ordered Sc0.5Al0.5N (space group I41/amd, no. 141), biaxial ε∥ = -0.8%, (001) plane by PBEsol => ΔE vs. the undeformed cell 1.942 meV/atom, average in-plane stress (σxx + σyy)/2 (tensile > 0) -3.497 GPa
ZnAsS (space group Pnma) by PBEsol => ΔEf -0.27 eV per atom
rock-salt PbTe (space group Fm-3m, no. 225) by LDA (remark: doubtful) => total (electronic + ionic) dielectric constant 192.7; vs observed: static permittivity = 428 (298 K)
YBiTeSe (space group R3m) by PBE => ΔEf -0.69 eV per atom
AgY2KO4 (space group C2/m, no. 12), biaxial ε∥ = -1.6%, (010) plane by HSE06@PBE => calculated bandgap energy 3.71 eV
ordered GaP0.5As0.5 (space group P3m1, no. 156), biaxial ε∥ = +2.4%, (0001) plane by PBE+D3 => ΔE vs. the undeformed cell 13.04 meV/atom, average in-plane stress (σxx + σyy)/2 (tensile > 0) 3.803 GPa
beta-Y2Si2O7 (space group C2/m), +3% biaxial strain in the (001) plane by PBE => electron effective mass 0.55 m_0
cubic AlSb by LDA => bulk modulus B 56 GPa; vs observed: bulk modulus = 59.3 GPa (sphalerite, 300 K, from elastic constants, ultrasonic wave propagation)
monoclinic Ag2CO3, biaxial ε∥ = +1.5%, (100) plane by PBEsol => ΔE vs. the undeformed cell 1.976 meV/atom, average in-plane stress (σxx + σyy)/2 (tensile > 0) 1.679 GPa
GaS, 2D sheet by HSE06 => conduction band minimum below the vacuum level 3.48 eV
ZnCdMg6O8 (space group C2/m, no. 12), +0.75% uniaxial deformation along [100] by vdW-DF => calculated bandgap energy 2.52 eV
AlGa5N5P (space group P3m1, no. 156), external pressure of 8 GPa by PBEsol => lattice parameter a 3.208 Å, lattice constant c 15.99 Å, ρ 5.553 g/cm³, nearest-neighbor distance averaged over all atoms 1.944 Å, smallest first-neighbour distance of phosphorus 2.188 Å, distance from P to its farthest first-shell neighbor 2.308 Å
Ni3Ru3WTi (space group Pmm2, no. 25) by PET-OMat-S (machine-learned potential) => volume 13.1 Å³ per atom
Na3OCl (space group Pm-3m, no. 221), biaxial ε∥ = -2%, (111) plane by HSE06@PBE => calculated Eg (direct) 3.729 eV
ordered In0.5Ga0.5S (space group P63mc, no. 186) by SevenNet-l3i5+D3(BJ) (machine-learned potential) => volume 24.0 Å³ per atom
VAlGeN (space group P-6m2, no. 187), external pressure of 1.5 GPa by rev-vdW-DF2 (remark: doubtful) => density of electronic states g(E) within roughly 0.2 eV on either side of the Fermi level 0.712 states/eV per atom